Calculated properties

formula, space group, system, method, result, expt.
Cu3FeNi2O6, "C2/m, monoclinic", -, PBE+U, volume 11.4 A^3/atom, -
Ba2TiSnO6, P4/mmm, +2.4% uniaxial strain along [001], DFT-PBE, "E_strained − E_unstrained 4.916 meV per atom; uniaxial stress (+ tensile, − compressive) 4.743 GPa", -
wurtzite MgO, P63mc, -, DFT (r2SCAN), computed E_gap 4.19 eV, "MgO (Fm-3m): band gap = 7.7 eV (direct, optical)"
Sr2Zr2Ir4Ga, "C2/m, monoclinic", -, DFT-PBE, volume 21.1 A^3/atom, -
V2TaMoS8, P-6m2, +0.75% biaxial strain in the (0001) plane, PBE+D3(BJ), "density of states within about 0.4 eV of the Fermi energy 0.400 states/eV per atom; spin polarisation near the Fermi level -20.48 %; maximum spin magnetic moment on a single atom 0.797 μB; E_strained − E_unstrained 1.361 meV per atom; average in-plane normal stress (+ tensile, − compressive) 1.819 GPa", -
NaSb, "P4/mmm, tetragonal", using the NaPb cell parameters, DFT-PBEsol, density of states within about 0.2 eV of the Fermi energy 0.348 states/eV per atom; mean Fermi velocity ⟨vF⟩ 10.96 10⁵ m/s, -
In3P2As, "Imm2, orthorhombic", -, PBEsol0, computed minimum direct band gap 1.519 eV, -
marcasite-type ruthenium diphosphide, -, "uniaxially strained by +3% along [100], zero transverse strain", DFT (r2SCAN), computed minimum direct band gap 1.048 eV, -
MoSeTe, -, 2D slab, DFT-PBEsol, reciprocal of the direction-averaged inverse hole effective mass 0.690 m_e, -
CaHgFe4O8, "R3m, rhombohedral", -, DFT-PBE, volume 12.0 A^3/atom, -
NbZr2O6, "Immm, orthorhombic", -1.6% (001) biaxial strain, LAK, volume 11.0 A^3/atom, -
cubic perovskite PbSnO3, Pm-3m, -, DFT-PBEsol, polycrystalline Poisson's ratio ν (Hill average) 0.275; polycrystalline P-wave velocity 5.505 km/s; S-wave velocity of the polycrystalline material 3.068 km/s; Debye temperature (elastic) 426.8 K, -